[transition-state theory on r2SCAN+rVV10] isolated manganese adatom on the (110) surface of copper subjected to 3% tensile biaxial strain (remark: not checked against measurements; the adatom is metastable, as it's lower once it enters or rearranges the surface): rate per path of hopping in the second easiest direction (25 °C) = 9.6e-07 s⁻¹, rate per path of hopping in the second easiest direction (100 °C) = 0.0050 s⁻¹, rate per path of hopping in the second easiest direction (250 °C) = 88 s⁻¹, rate per path of hopping in the second easiest direction (400 °C) = 20000 s⁻¹
[transition-state theory on r2SCAN+rVV10] Na adatom on bare InAs(110) (remark: this method missed its lab check on barriers): rate per path of hopping in the second easiest direction (25 °C) = 130 s⁻¹, rate per path of hopping in the second easiest direction (100 °C) = 16000 s⁻¹, rate per path of hopping in the second easiest direction (250 °C) = 3.8e+06 s⁻¹, rate per path of hopping in the second easiest direction (400 °C) = 7.9e+07 s⁻¹